Computed values

single oxygen vacancy near the interface between (100)-oriented orthorhombic HfO2 and the amorphous SiO2 beneath it, distance to interface 1 = 4.4 Å, in a-SiO2, Si coordination number 2 by HISS (remark: one site in one model; not converged with the cell's size; the same calculation in HSE06 missed its lab check) -> (+2/0) charge transition level above the VBM of orthorhombic HfO2 4.96 eV